Simulation summary

PBEsol gives a (001)-oriented slab of SrCo₄Ge₆ (about 8 Å thick (on the ordered crystal's own axes)) an ionization energy of 4.36 eV. PBEsol predicts that the (11-20) surface of HgZn4Se2Te3 (R3m) (8.5 Å film) has an ionization energy of 5.28 eV. PBEsol+D3(BJ) gives the (100) surface of BaSe2S (P-421m) (10.6 Å film) an ionization energy of 4.91 eV. PBEsol predicts that a Cu₂SiS₂Se(010) slab (Imm2) (16.5 Å film) has an ionization energy of 4.58 eV. rSCAN gives the (11-20) surface of AlGaN2 (P3m1) (6.3 Å film) an ionization energy of 6.10 eV. HISS gives a Ba₄SbTe₂Br(100) slab (I4/mmm) (3.4 Å film) an ionization energy of 3.44 eV. HSE12s+SOC gives neutral Te on the Se site (Te_Se) (site 2 of 2) in a sheet of ReSeTe (36-atom cell) (remark: doubtful) an ionization energy of 5.24 eV. r2SCAN predicts that a Sc₅GaN₆(010) slab (C2/m) (14.1 Å film) has an ionization energy of 3.55 eV. r2SCAN gives an Ag₂SnSe₃(010) slab (Cmc2₁) (7.3 Å film) an ionization energy of 5.59 eV. HSE12s gives the (110) facet of CsO (cesium peroxide) (Cmce) (15.9 Å film) an ionization energy of 2.78 eV. r2SCAN gives a PbN₃Br(010) slab (Pnma) (6.3 Å film) an ionization energy of 6.08 eV. AM05 gives the (10-10) surface of MgPb3S2Se2 (R-3m) (4.7 Å film) an ionization energy of 4.68 eV. PBEsol predicts that a KZnSb(112̄0) slab (P6̄m2) (6.7 Å film) has an ionization energy of 3.78 eV. mBEEF predicts that a NaBaAgSnSe₄(100) slab (I4̄) (14.8 Å film) has an ionization energy of 5.85 eV. r²SCAN+D3(BJ)-ATM predicts that a neutral Sb-site vacancy (V_Sb) in a sheet of SbAsO₃ (30-atom cell) (remark: doubtful) has an ionization energy of 6.79 eV. HSE06 predicts that a SrGeSe₃(001) slab (C2/m) (9.4 Å film) has an ionization energy of 5.71 eV. r²SCAN+D3(BJ) predicts that a SrAgBiSe₃(010) slab (P2₁/m) (6.3 Å film) has an ionization energy of 4.88 eV. r2SCAN predicts that the (11-20) surface of In5N3P2 (R3m) (7.5 Å film) has an ionization energy of 5.36 eV. r2SCAN predicts that an ordered Ga₀.₆Al₀.₄P(100) slab (Imm2) (3.9 Å film) has an ionization energy of 6.04 eV. HISS+SOC predicts that the (100) surface of tetragonal zircon BiVO4 (I41/amd) (3.7 Å film) has an ionization energy of 8.70 eV. PBEsol predicts that a Hf₂CN₄(101̄1) slab (P3̄m1) (8.5 Å film) has an ionization energy of 5.62 eV. r2SCAN predicts that a fergusonite lutetium niobate(110) slab (C2/c) (4.7 Å film) has an ionization energy of 6.72 eV. r2SCAN predicts that a K₃LaBr₆(112̄0) slab (R3̄) (8.2 Å film) has an ionization energy of 6.39 eV. HSEsol predicts that the (010) surface of Ba2Si (Pnma) (10.5 Å film) has an ionization energy of 2.22 eV.